First-principles data

| Crystal | Symmetry | Case | Method | Remark | Result |
|---|---|---|---|---|---|
| Si monovacancy on C40 TaSi2(10-10) with Si termination | - | top atoms shifted to the lowest form found in the cut's own cell | r2SCAN + transition-state theory with r2SCAN vibrations | this method missed its lab check on pure metals' adatoms; a lower form of the defect may exist; this form of the face wouldn't be stable in equilibrium | lg D_defect (D in cm²/s, 300 °C, along [010]) -11.2; decimal logarithm of the thickness-weighted surface mass diffusivity δD in cm³/s at 100 °C, [010] direction, in the stoichiometric crystal -28.6; decimal logarithm of the thickness-weighted surface mass diffusivity δD in cm³/s at 300 °C, [010] direction, in the stoichiometric crystal -22.0; decimal logarithm of the thickness-weighted surface mass diffusivity δD in cm³/s at 400 °C, [010] direction, in the stoichiometric crystal -20.2 |
| aluminum vacancy on the aluminum-terminated (110) face of CuAl (C2/m) | - | ideal cut, lowest-energy termination, cell with β = 125° | PBEsol + transition-state theory with r2SCAN vibrations | the same calculation in r2SCAN missed its lab check on pure metals' adatoms; a lower form of the defect may exist; this ideal face wouldn't be stable in equilibrium; the path runs obliquely to this direction | log10 of the defect diffusivity perpendicular to [1-10] in cm²/s at 300 °C -6.9; log₁₀ δD (surface mass transport, cm³/s, 100 °C, across [1-10], stoichiometric) -21.1; log₁₀ δD (surface mass transport, cm³/s, 300 °C, across [1-10], stoichiometric) -16.9; log₁₀ δD (surface mass transport, cm³/s, 400 °C, across [1-10], stoichiometric) -15.7 |
| aluminum vacancy on the Al/Ni-terminated (110) face of NiAl in the CsCl structure | - | ideal cut | PBEsol + transition-state theory with r2SCAN vibrations | the same calculation in r2SCAN missed its lab check on pure metals' adatoms | log10 of the defect diffusivity perpendicular to [001] in cm²/s at 300 °C -16.9; log₁₀ δD (surface mass transport, cm³/s, 100 °C, across [001], stoichiometric) -56.0; log₁₀ δD (surface mass transport, cm³/s, 300 °C, across [001], stoichiometric) -39.6; log₁₀ δD (surface mass transport, cm³/s, 400 °C, across [001], stoichiometric) -35.1 |
| Cu3Al | Pmmn | Al vacancy, with the a axis shorter than b | r2SCAN + transition-state theory with r2SCAN vibrations | this method missed its lab check on diffusion in compounds; its lowest form is Cu vacancy plus Cu on Al's site | log10(D_defect,b / cm² s⁻¹) at 300 °C -12.3 |
| LuSi | Cmcm | Lu vacancy | r2SCAN + transition-state theory with r2SCAN vibrations | this method missed its lab check on diffusion in compounds | log10(D_defect,b / cm² s⁻¹) at 300 °C -26.5 |
| adsorbed Rh atom on Al/Rh-terminated RhAl(110) (CsCl type) | - | ideal cut | r2SCAN + transition-state theory with r2SCAN vibrations | this method missed its lab check on pure metals' adatoms; uses lower magnetic states in which it wasn't relaxed | lg D_defect (D in cm²/s, 300 °C, along [001]) -9.6; decimal logarithm of the thickness-weighted surface mass diffusivity δD in cm³/s at 100 °C, [001] direction, in the stoichiometric crystal -48.3; decimal logarithm of the thickness-weighted surface mass diffusivity δD in cm³/s at 300 °C, [001] direction, in the stoichiometric crystal -34.7; decimal logarithm of the thickness-weighted surface mass diffusivity δD in cm³/s at 400 °C, [001] direction, in the stoichiometric crystal -30.9 |
| Ni2Si | Pnma | Ni on Si's site paired with one Si vacancy | RPBE + transition-state theory with r2SCAN vibrations | the same calculation in r2SCAN missed its lab check on diffusion in compounds; a lower path may exist | log10 Dd ∥ a (defect diffusivity in cm²/s, T = 300 °C) -18.8 |
| the Si adatom on Si-terminated C49 TiSi2(010) | - | ideal cut, lowest-energy termination | RPBE + transition-state theory with r2SCAN vibrations | the same calculation in r2SCAN missed its lab check on pure metals' adatoms; this ideal face wouldn't be stable in equilibrium | lg D_defect (D in cm²/s, 300 °C, along [100]) -9.4 |
| copper dialuminide | I4/mcm | paired Cu and Al vacancies | RPBE + transition-state theory with r2SCAN vibrations | the same calculation in r2SCAN missed its lab check on diffusion in compounds; a lower path may exist | base-10 logarithm of the point-defect diffusivity (cm²/s) at 300 °C for migration within the basal plane -8.4 |
| PtAl | P213 | Al on Pt's site paired with one Pt vacancy | PBEsol + transition-state theory with r2SCAN vibrations | the same calculation in r2SCAN missed its lab check on diffusion in compounds | log10 Dd (Dd in cm²/s, diffusivity of the defect itself, T = 300 °C) -23.8 |
| hafnium vacancy on the Hf/Si-terminated (110) face of HfSi in the FeB structure | - | ideal cut | RPBE + transition-state theory with r2SCAN vibrations | the same calculation in r2SCAN missed its lab check on pure metals' adatoms; a lower path may exist; another, rearranged cut of this plane is lower; this ideal face wouldn't be stable in equilibrium | log10 of the defect diffusivity perpendicular to [001] in cm²/s at 300 °C -36.2 |
| zirconium trialuminide | I4/mmm | aluminum vacancy defect, D023 structure | r2SCAN + transition-state theory with r2SCAN vibrations | this method missed its lab check on diffusion in compounds | log10 of the defect diffusion coefficient along the c axis in cm²/s at 300 °C -11.7 |
| rhodium silicide | Pnma | Si_Rh-V_Rh pair | r2SCAN + transition-state theory with r2SCAN vibrations | this method missed its lab check on diffusion in compounds; a lower path may exist | log10 of the defect diffusion coefficient along the c axis in cm²/s at 300 °C -26.0 |
| pentatungsten trisilicide | I4/mcm | W_Si-V_Si pair | PBEsol + transition-state theory with r2SCAN vibrations | the same calculation in r2SCAN missed its lab check on diffusion in compounds; a lower path may exist | log10 of the defect diffusion coefficient along the c axis in cm²/s at 300 °C -33.2 |
| Al2Ti | Cmmm | Ti vacancy, with the a axis shorter than b | r2SCAN + transition-state theory with r2SCAN vibrations | this method missed its lab check on diffusion in compounds; a lower path may exist; uses lower magnetic states in which it wasn't relaxed | log10 of the defect diffusion coefficient along the c axis in cm²/s at 300 °C -30.1 |
| Rh2Si (rhodium silicide) | Pnma | Rh_Si-V_Si pair | r2SCAN + transition-state theory with r2SCAN vibrations | this method missed its lab check on diffusion in compounds; a lower path may exist | log10 Dd ∥ a (defect diffusivity in cm²/s, T = 300 °C) -23.9 |